Computed values

SiO2/Si0.75Ge0.25(001) strained to Si, Si dangling bond (backed by two Si and one Ge, a centre of the Pb family) near the interface, z = 0.9 Å into Si0.75Ge0.25, with z = 0 at interface 1 | HISS (remark: one site in one model; one charge is only metastable; the same calculation in HSE06 failed its lab check on Si and SiC) | ε(+1/0) − E_VBM, Si0.75Ge0.25 -0.15 eV